{"formula": "single H trapped at an O vacancy in amorphous Ga–Zn–O with an Ga:Zn cation ratio of 1:5", "case": "average of 5 sites, each surrounded by 1 Ga + 3 Zn", "xc": "DFT-HSE06", "remark": "a learned potential made the glass; not checked against measurements", "ΔE‡ of the lowest-barrier hop from H on metal to hydroxyl, defect charge +1 [eV]": 1.36}